- MoCl5 on AlN(0001) where each top Al atom carries either NH2 (three in four) or NH3 (one in four), adsorbed as the whole molecule, 1.00 per square nanometre: r2SCAN+rVV10 (remark: the gap nearly closes, so it's sensitive to the cell and method; the slab has an unscreened polarization field; at best metastable, as a reacted form is lower in r2SCAN+rVV10) deformation energy of the surface 0.09 eV, E_def(adsorbate) 0.10 eV, interaction energy between the deformed adsorbate and the deformed surface -0.89 eV, nonlocal dispersion contribution to the adsorption energy -0.41 eV, ΔZPE_ads 0.01 eV, highest harmonic vibrational frequency of the adsorbate 455 1/cm
- diamond cubic Si (Fd-3m), Te on Si's site next to interstitial F, charge +1, C3v symmetry, local vibrational mode: the only one, mainly a stretch of Si-F: HSE06 at r2SCAN's lattice ω_harm (64-site cell, 1 k-point) 611 1/cm
- dissociation of adsorbed SiCl3I into adsorbed SiCl3 and an adsorbed I atom on Si-terminated MnP-type RhSi(011) (axes b < a < c): RPBE//rev-vdW-DF2 (remark: only an estimate, as no saddle converged) E_TS − E(gas-phase reactant) 0.69 eV
- NiCl2(10-14), reaction Ni* + Cl* + C2H6(g) → Ni(C2H5)* + HCl(g) at a top Ni atom (originally bonded to 5 Cl), 1.44 nm² cell: rev-vdW-DF2//r2SCAN+rVV10 (remark: not checked against measurements; another spin state is close in energy; its electronic state is in doubt) ligand-uptake reaction energy 2.02 eV
- the reaction CH3OH* → CH2OH* + H* on Ir(111) precovered with 13.6 F per nm², 1.03 nm² cell: r2SCAN+rVV10//rev-vdW-DF2 (remark: the same calculation in rev-vdW-DF2 missed its lab check on clean surfaces' barriers) forward barrier E_a,fwd, referenced to the adsorbed reactant 0.58 eV, reverse activation energy relative to the separately adsorbed products 0.64 eV, change in transition-state energy from the clean surface, with both energies relative to the gas -1.59 eV
- monoclinic P21/c HfO2 with 6.25% cation-site Al doping and 1.56% of O sites vacant for charge compensation, epitaxially strained to the (001) plane of the polar phase at +3% biaxial strain, in its own lowest-energy orientation, single Hf30Al2O63 SQS: r2SCAN+rVV10 (remark: not checked against measurements) pseudocubic lattice parameter, shortest axis 5.064 Å, intermediate pseudocubic lattice parameter 5.148 Å, length of the longest pseudocubic cell edge 5.379 Å
- wurtzite GaN with Lu on 16.7% of the cation sites, (0001) film at -2% biaxial strain, one quasi-random Ga40Lu8N48 cell: r2SCAN (remark: not checked against measurements) electromechanical coupling coefficient k_t² 1.6 %
- amorphous HfO2 with 6.7 OH/nm², HfCl4 adsorbed on a full inhibitor layer of butylamine (bound by BuNH2 + OH* → C4H10N* + H2O; 4.2 per nm²), less one molecule per cell,, simulation cell cross-section 1.19 nm²: ωB97M-V//r2SCAN+rVV10 (remark: not checked against measurements; includes a rearrangement of the surface; one patch of a glass that a learned potential made) energy of molecular adsorption, with negative values meaning bound -2.25 eV
- the reaction AlCl3* → AlCl2* + Cl* on Rh(211): r2SCAN+rVV10//rev-vdW-DF2 (remark: this method puts whole depositions too far uphill; the slab's lower magnetic state isn't used) ΔE_rxn (species adsorbed separately) -0.47 eV
- PF3 adsorbed on Pt(111): r2SCAN+rVV10//rev-vdW-DF2 (remark: the same calculation in rev-vdW-DF2 missed its lab check on binding energies) harmonic ΔG_ads at 200 °C, 10 Pa -0.99 eV, harmonic ΔG_ads at 300 °C, 10 Pa -0.73 eV, harmonic ΔG_ads at 400 °C, 10 Pa -0.49 eV
- In2O3 (amorphous), O atom (neighbours In at 2.07 Å (which has 5 O), In at 2.23 Å (5 O), In at 2.23 Å (5 O), In at 2.45 Å (6 O); 2.59 Å from the defect) at interstitial H (charge -1; as H on metal; nearest metals In at 1.8 Å, In at 1.9 Å, In at 2.8 Å, In at 2.9 Å and In at 3.5 Å): LAK ΔSCF on r2SCAN geometries (remark: not checked against measurements; a learned potential made the glass; usually not the lowest form at this charge; without the cell's charged background, about 0.2 eV higher per unit of positive charge) O 1s core-level binding energy shift relative to the O average in the defect-free film -0.39 eV
- zinc-blende InP (F-43m), Ga on In's site, with the pure elements as reservoirs: r2SCAN+rVV10 with HSE06 band edges (remark: not checked against measurements) energy of defect formation with the Fermi level at the gap centre -0.15 eV, equilibrium charge state for a mid-gap Fermi level 0.00 e
- gas-phase dissociative ionization e⁻ + nPrNH2 → NH2CH2CH2⁺ (rearranged) + CH3 + 2 e⁻, parent molecule: propylamine: B2GP-PLYP-D3(BJ)//ωB97X-D3(BJ) (remark: this method's mean absolute error is over its lab check's limit) thermochemical threshold at 0 K 8.89 eV
- short-circuited HfN(111)/AlN(0001)/HfN(111) capacitor with a wurtzite film and Hf-terminated electrodes, NaCl-type HfN strained onto a film of 8 cation planes, sharp-interface monodomain model, first plane at the tail of the polarization vector: r2SCAN+rVV10 (remark: not checked against measurements) out-of-plane polar off-centering of cations relative to anions in cation plane 7 0.61 Å, out-of-plane polar off-centering of cations relative to anions in cation plane 8 0.63 Å
- the gas-phase dissociative ionization e⁻ + Ru(allyl)I(CO)3 → Ru(allyl)(CO)3 + I⁺ + 2 e⁻: ωB97M-V//ωB97X-D3(BJ) (remark: not checked against measurements; includes a large, rough spin-orbit shift) thermochemical threshold at 0 K 12.72 eV
- monoclinic ZrO2 (P21/c), As_Zr defect, charge -1, atom: As with 3 O at 1.82 to 1.86 Å, part of the defect: r2SCAN ground-state q_Bader(As) 1.81 e
- β-ZrF4(100) bearing one additional ZrF4 unit, reaction Zr* + 4 F* + 2 Al(CH3)3(g) → ZrF2(CH3)2(g) + 2 AlF(CH3)2(g) at the added Zr atom (originally bonded to 6 F), 1.54 nm^2 surface supercell: r2SCAN+rVV10 (remark: this method missed its lab check on which materials etch) overall reaction energy per atom removed 2.57 eV
- gas-phase dissociation SnCl(OEt) → SnCl + OEt: CCSD(T)//ωB97X-D3(BJ) (remark: not checked against measurements; a structure keeps a stray imaginary mode) BDE at 0 K 3.55 eV
- gas-phase dissociative ionization e⁻ + Ti(NEt2)2 → Ti(NEt2) + NEt2⁺ (rearranged) + 2 e⁻: ωB97M-V//ωB97X-D3(BJ) (remark: not checked against measurements; a ground state's spin is unsure) thermochemical threshold at 0 K 8.56 eV
- aqueous equilibrium C6H21N4³⁺ ⇌ C6H20N4²⁺ + H⁺, ligand, in any protonation state: triethylenetetramine: LC-ωPBE-D3(BJ)/SMD//B3LYP-D4 with no outer waters and a literature proton hydration energy (remark: the same calculation in ωB97M-V/SMD missed its lab check; the method's mean absolute error on like measurements is 3.8 log units) ionisation constant pKa at 25 °C 6.2
- hexagonal La2O3 (P-3m1), Mo on La's site, with the pure elements as reservoirs: HSE06 (remark: a hybrid suits this metal reservoir poorly; not checked against measurements) energy of formation for net charge -1 with the electron chemical potential at the VBM 10.06 eV, energy of formation for net charge -2 with the electron chemical potential at the VBM 14.38 eV
- amorphous InGaZnO4 with 6.9 OH groups/nm², N atom (in C6H18N3Ti; bonded to 2 C and Ti; one of 2 alike) of the adsorbed product of the step O-H* + Ti(NMe2)4 → O-Ti(NMe2)3* + HNMe2, areal coverage of 0.86 per square nanometer: r2SCAN+rVV10 (remark: one small patch, and a learned potential made the glass; the surface is metastable, as it has a lower form; the product may have lower forms) N–C bond length 1.45 Å, N–Ti bond length 1.95 Å, height above the topmost non-hydrogen atom of the adsorbate-free surface 2.1 Å
- bare Ru(0001) versus amorphous HfO2 with 6.7 OH per nm², initial uptake of (cyclopentadienyl)tris(dimethylamido)hafnium after the inhibitor acetylacetone (enol) (100 Pa; a full layer wherever it stays), precursor at 10 Pa: transition-state theory on r2SCAN+rVV10 (no better than guessing on published processes) (remark: this method missed its lab check on sticking probabilities; first steps on ideal surfaces, not a film's selectivity; one patch of a glass that a learned potential made; this approach missed its lab check on selectivity; uptake on HfO2 is rough) log10 of the Ru(0001)/HfO2 uptake rate ratio at 150 °C 24.0
- protonolysis channel of the gas-phase AlF3 + (CH3)2NNH2 reaction leading to Al(CH3N(CH3)NH)F2 + HF: PW6B95-D3(BJ)//ωB97X-D3(BJ) Δ_rH(298 K) 53.0 kJ mol⁻¹
- amorphous TiO2 (4.1 OH/nm²) after the reaction Ru(dmbd)(CO)3 → Ru(dmbd)(CO)2* + CO, reaction Ru(dmbd)(CO)2* + H2 → RuH(CO)2(dmbd·H)* (and then RuC8H12O2 leaves to the gas), simulation cell cross-section 1.46 nm²: r2SCAN+rVV10 (remark: not checked against measurements; one patch of a glass that a learned potential made) reaction energy to the adsorbed products, relative to the separated reactants -0.48 eV, net reaction energy with reactants and products at infinite separation 0.40 eV, desorption energy of the gaseous by-product 0.88 eV
- amorphous SiN:H containing 20 at.% hydrogen (modeled as Si44N62H26), reaction Si-N + H2 → Si-H + H-N of one molecule with one Si-N bond, one bond chosen for a low-lying TS, d(Si–N) = 1.75 Å, ∠Si–N–Si = 116° and 133° from this bond, 4 N on the attacked Si, 3 Si on the leaving N: rev-vdW-DF2 on r2SCAN+rVV10 geometries (remark: barely checked against measurements; the glass is a bond-switching model; other bonds change too; probably about 0.2 eV too low, to judge by coupled cluster on molecules; the attacked bond doesn't fully break) E_TS (vs. free gas + empty glass) 1.29 eV, transition-state energy above the molecule's lowest state beside the bond 1.19 eV
- P42/nmc-phase Hf0.5Zr0.5O2 whose cation sites are 3.12% Cd and whose O sites are 1.56% vacant, the vacancies compensating the dopant, cell and ions relaxed to zero stress, single Zr16Hf15CdO63 SQS cell: LDA (remark: not checked against measurements) calculated E_g (counting any defect levels) 3.63 eV
- amorphous phase of In-Ga-Zn-O with 2:2:1 cation stoichiometry, O atom (bonded to 2 In and 1 Ga; 2.79 Å from the defect) at interstitial H (charge -1; as H on metal; nearest metals In at 1.9 Å, In at 1.9 Å, Zn at 3.0 Å, Ga at 3.3 Å and In at 3.4 Å): r2SCAN (remark: not checked against measurements; a learned potential made the glass; usually not the lowest form at this charge; without the cell's charged background, about 0.2 eV higher per unit of positive charge; with the core hole its sign may differ) initial-state chemical shift of the O 1s binding energy from its mean in the defect-free film -0.56 eV, O 1s BE shift (initial state only, same atom, defective minus pristine) -0.19 eV
- gaseous Cr(acac), name: (acetylacetonato)chromium: binary-encounter-Bethe (BEB) theory on Hartree-Fock orbitals with an ωB97M-V threshold (remark: not checked against measurements; Hartree-Fock's electronic state may differ from DFT's) k_ion (Maxwellian electrons, k_BT = 2 eV) 1.6e-15 m³/s, k_ion (Maxwellian electrons, k_BT = 3 eV) 6.9e-15 m³/s, k_ion (Maxwellian electrons, k_BT = 5 eV) 2.9e-14 m³/s, k_ion (Maxwellian electrons, k_BT = 10 eV) 1.2e-13 m³/s
- FSG (SiOF) with 7 at.% F (modeled as Si36F8O68), reaction Si-O + HCl → Si-Cl + H-O of one molecule with one Si-O bond, for one representative 1.62 Å Si–O bond, attacked Si coordinated by 4 O, leaving O by 2 Si, Si–O–Si angle 142°: rev-vdW-DF2 on r2SCAN+rVV10 geometries (remark: barely checked against measurements; the glass is a bond-switching model; probably about 0.2 eV too low, to judge by coupled cluster on molecules; the highest of 2 saddles) E_TS (vs. free gas + empty glass) 1.58 eV, transition-state energy above the molecule's lowest state beside the bond 2.02 eV
- bare Ru(0001) versus amorphous Si3N4 with 4.3 F and 4.3 NH per nm², initial uptake of tricarbonyl(trimethylenemethane)ruthenium after the inhibitor aniline (100 Pa; a layer with a one-molecule gap in each cell wherever it stays), under 10 Pa of precursor: transition-state theory on rev-vdW-DF2//r2SCAN+rVV10 (no better than guessing on published processes) (remark: this method missed its lab check on sticking probabilities; first steps on ideal surfaces, not a film's selectivity; one patch of a glass that a learned potential made; the limits are for a further step that takes 1 s or no time; the slab has a lower form; this approach missed its lab check on selectivity; uptake on Ru(0001) may be too high; uptake on fluorinated Si3N4 may be too low) lower limit of log10 of the uptake rate on Ru(0001) over that on fluorinated Si3N4 (250 °C) 13.3, lower limit of log10 of the uptake rate on Ru(0001) over that on fluorinated Si3N4 (350 °C) 11.9, upper limit of log10 of the uptake rate on Ru(0001) over that on fluorinated Si3N4 (250 °C) 16.2, upper limit of log10 of the uptake rate on Ru(0001) over that on fluorinated Si3N4 (350 °C) 15.1
- β-Si3N4, O_N–P_Si center, charge +1, spin 1/2, on the N site with 3 Si at a mean 1.73 Å, about Cs symmetry, nucleus: Si with 4 N at 1.72 to 1.78 Å, 3.07 Å from the atom with the most spin, mean of 2 alike: DD-PBE0 on HSE06 geometries (remark: this charge is never the stable one; the isotropic part lacks core polarization) Fermi-contact hyperfine coupling a for silicon-29 -6.06 MHz, anisotropic part b of the silicon-29 hyperfine interaction (where A∥ = a + 2b) -1.11 MHz